Calculated properties

W2LaSbO9 (C2/c, No. 15) by DFT-r2SCAN -> enthalpy of formation -2.49 eV/atom
CrAlY2O6 (P21/c, No. 14) by r2SCAN+U -> enthalpy of formation -3.47 eV/atom
Mo12Lu7GdO48 (P1, No. 1) by DFT-r2SCAN -> enthalpy of formation -2.70 eV/atom
LaSi2N3Cl2 (R32, No. 155) by DFT-r2SCAN -> enthalpy of formation -1.46 eV/atom
Th3Mg4Sn2As8 (R-3m) by r2SCAN+rVV10 -> enthalpy of formation -0.90 eV/atom
Mg4P2IBr (I-42m, No. 121) by r2SCAN+rVV10 -> enthalpy of formation -0.88 eV/atom
Bi12Te17 (C2/m, No. 12) by r2SCAN+rVV10 -> enthalpy of formation -0.19 eV/atom
Ni4Ta3CsSb2 (P4/nmm, No. 129) by r2SCAN+rVV10 -> enthalpy of formation -0.18 eV/atom
Ni4Th3Sb4 (I-42m, No. 121) by DFT-r2SCAN -> enthalpy of formation -0.67 eV/atom
NiGeTeO6 (P-31c, No. 163) by r2SCAN+U -> enthalpy of formation -1.43 eV/atom
Ta2Ti5Si2N10 (P-3m1, No. 164), spin-unpolarized by DFT-r2SCAN -> enthalpy of formation -1.53 eV/atom
AlBeCdAgS4 (Pc, No. 7) by r2SCAN+rVV10 -> enthalpy of formation -0.94 eV/atom
Pt2Ti7C6 (P-3m1, No. 164) by DFT-r2SCAN -> enthalpy of formation -0.93 eV/atom
Zn4Er3Si4 (C2/m, No. 12) by DFT-r2SCAN -> enthalpy of formation -0.53 eV/atom
α-GeSe by vdW-DF-cx -> enthalpy of formation -0.24 eV/atom [expt.: formation enthalpy = -0.261 eV/atom (298.15 K, fluorine combustion calorimetry)]
GdMg3Mo6O15N (P3m1) by r2SCAN+U -> enthalpy of formation -2.18 eV/atom
Cs3Ag2H4Br4F5 (P-42m) by r2SCAN+rVV10 -> enthalpy of formation -1.67 eV/atom
IrPd21Ge8Te6 (Cm) by DFT-r2SCAN -> enthalpy of formation -0.43 eV/atom
ScMgLiTe3 (P-31m, No. 162) by r2SCAN+rVV10 -> enthalpy of formation -1.25 eV/atom
Ni3La4O9 (Cmc21, No. 36) by r2SCAN+U -> enthalpy of formation -2.77 eV/atom
V5Y6SiO24 (I-4m2, No. 119) by r2SCAN+U -> enthalpy of formation -3.20 eV/atom
Hf4CaN6 (Cmcm, No. 63) by DFT-PBEsol -> enthalpy of formation -1.73 eV/atom
Li2Ni5O6 (R-3m) by r2SCAN+U+rVV10 -> enthalpy of formation -1.39 eV/atom
CdPb2CaTe2O12 (P-3, No. 147) by r2SCAN+rVV10 -> enthalpy of formation -1.44 eV/atom